According to RPBE//rev-vdW-DF2, CHC(CF$_3$)O* → CC(CF$_3$)O* + H* on Rh(100) has an energy barrier for the surface reaction from the adsorbed initial state of 0.81 eV. At the r2SCAN+rVV10//rev-vdW-DF2 level, the step BH$_3$* → BH$_2$* + H* on hfac-precovered Ru(0001) (1.3 hfac/nm²) (1.59 nm² cell, hfac: hexafluoroacetylacetonate) (remark: the same calculation in rev-vdW-DF2 missed its lab check on clean surfaces' barriers) shows an energy barrier for the surface reaction from the adsorbed initial state of 0.29 eV and a reverse activation barrier from the separately adsorbed products of 0.22 eV. At the rev-vdW-DF2 level, the splitting of surface-bound CH$_3$CH$_2$OH into surface-bound CH$_3$CHOH and H on the iridium (111) surface already carrying 1.9 cyclopentadienyl ligands per square nanometer (1.61 nm² surface supercell) (remark: this method missed its lab check on clean surfaces' barriers; the layer has a lower arrangement that the search missed) shows an energy barrier for the surface reaction from the adsorbed initial state of 0.70 eV and a reverse activation barrier from the separately adsorbed products of 0.92 eV. At the rev-vdW-DF2 level, bond scission in HCOOH* to give HCO* and OH* on Mo(321) with a pre-existing C$_6$H$_6$ adlayer of density 1.2 nm⁻² (1.67 nm² surface supercell) (remark: this method missed its lab check on clean surfaces' barriers) shows an energy barrier for the surface reaction from the adsorbed initial state of 0.24 eV and a reverse activation barrier from the separately adsorbed products of 1.93 eV. According to rev-vdW-DF2, the reaction CHCHC(CC)CC* → CCHC(CC)CC* + H* on Al/Ru-terminated RuAl(110) (remark: this method missed its lab check) has an energy barrier for the surface reaction from the adsorbed initial state of 0.32 eV.